Task: estimate the rev-vdW-DF2 result for O3 on the (0001) surface of ruthenium precovered with 2.9 CH2CHCH2 species per nm² (1.02 nm² cell) (remark: a stray imaginary mode, so a lower structure may lie near; an adsorbed state may be short-lived; it may split as it lands).
Answer: nearest surface Ru distance from adsorbate O 2.00 Å and internal O-O bond length of the adsorbate 1.48 Å